At the r2SCAN level, Pt2In intermetallic in #194 shows a DOS within ~0.2 eV of E_F of 0.269 states/eV per atom.